Computed values

r²SCAN ΔSCF on r²SCAN+rVV10 geometries predicts that a surface Ge atom (bonded to 3 Ge, and to Ga of the adsorbate; 0.3 Å below the adsorbate-free surface's top heavy atom) beside reacted GaMe3 (split into C2H6Ga (on Ge) and CH3 (on Ge)) on p(2×2) asymmetric-dimer reconstruction of clean Ge(100) (coverage = 0.78/nm2) (remark: its lab check passed, but had no case like this; a 3p hole stands in for the 3d one; other products may be lower) has a Ge 3d5/2 binding energy (referenced to the vacuum level of the adsorbate-free surface, calibrated to one measured line) of 33.66 eV, a binding energy offset of the germanium 3d5/2 photoemission peak from the substrate's own peak of -0.14 eV, an initial-state part of BE(Ge 3d5/2) − BE(substrate Ge 3d5/2) of -0.19 eV and a Ge 3d5/2 XPS shift due to final-state effects, measured from the substrate's own peak of 0.05 eV.